First-principles data

Task: estimate the r2SCAN-L result for t-barium tin tetrafluoride (element: F).
Answer: average nuclear shielding constant of fluorine-19 181 ppm and spread in fluorine-19 nuclear shielding constants among sites 89 ppm